compound & space group & functional & result \\
\hline
Ca2 Cu1 F8 & C2/m & r2SCAN meta-GGA & separation of the two highest valence bands in the VBM spin channel 0.00 eV \\
Co(BrO$_{4}$)$_{2}$·6H$_{2}$O & P-3m1 & r²SCAN+rVV10 & saturation magnetic polarisation J$_{s}$ 0.12 T \\
sillenite-type Bi$_{12}$TiO$_{20}$ & - & r²SCAN with spin–orbit coupling & spin splitting of the valence band 1 meV; conduction-band spin splitting Δ$_{c}$ 140 meV \\
BiInWO6 & P-31c & r²SCAN shifted to the HSE06 gap & ordinary-ray index of refraction at a wavelength of 589 nm 2.53; index of refraction along c at a wavelength of 589 nm 2.51 \\